{"compound": "cubic rhodium aluminide", "space_group": "Pm-3m, No. 221", "system": "I bound to the Al vacancy, iodine with 8 Rh and 6 Al in its coordination shell", "method": "r²SCAN", "remark": "not checked against measurements; the small cell strains the interstitial, raising its energy", "E_b of interstitial I to the vacancy (no ZPE, E_b > 0 for attraction) [eV]": 7.40, "binding energy E_b between the vacancy and the I interstitial (zero-point vibrations included, positive if binding is favourable) [eV]": 7.42}
{"compound": "tetragonal titanium trialuminide", "space_group": "I4/mmm, No. 139", "system": "I bound to the Ti vacancy, I coordinated by 3 Ti and 9 Al, one Al displaced from its lattice site onto the Ti sublattice", "method": "r2SCAN+rVV10 on rescaled r2SCAN geometries", "remark": "not checked against measurements; the lowest interstitial has a host atom off its site, which may take a high barrier to reach; a lower, broken-up form of the interstitial isn't counted", "E_b of interstitial I to the vacancy (no ZPE, E_b > 0 for attraction) [eV]": 3.23, "I–vacancy binding energy (relative to interstitial I, positive for attraction, with r2SCAN ZPE correction) [eV]": 3.23}